Calculations on monoclinic Lu2AlScLa4O12 (Cm) with DFT-PBEsol (remark: doubtful) yield a reciprocal of the direction-averaged inverse hole effective mass of 3.362 m0. With DFT (LDA), we obtain for a sheet of WSSe (R3m) (1 layer) a reciprocal of the direction-averaged inverse hole effective mass of 0.483 m0. With DFT (r2SCAN), we obtain for rhombohedral GaAlIn2O6 (R3) (remark: doubtful) a reciprocal of the direction-averaged inverse hole effective mass of 1.876 m0. Calculations on a two-dimensional (2D) nanosheet of rhombohedral TiZrHfS6 (R3) (N = 2 layers) with PBE+D3(BJ) yield a reciprocal of the direction-averaged inverse hole effective mass of 0.226 m0. With PBE+D3(BJ), we obtain for In2GaAl2P5 (Cm) a reciprocal of the direction-averaged inverse hole effective mass of 0.267 m0. With DFT-PBEsol, we obtain for monoclinic AlGaIn2P4 (Pm) a reciprocal of the direction-averaged inverse hole effective mass of 0.208 m0, a maximum phonon frequency at Γ (simulation cell) of 417.0 cm⁻¹ and an alloy formation enthalpy from the Amm2 parent compounds In3AlP4 and Ga3AlP4 of 20.48 meV per atom. With vdW-DF-cx, we obtain for triclinic Al7P3SbAs3 (P1) a reciprocal of the direction-averaged inverse hole effective mass of 0.337 m0. Calculations on monoclinic Mg2CaI6 (C2/m) with DFT (LDA) yield a reciprocal of the direction-averaged inverse hole effective mass of 0.620 m0.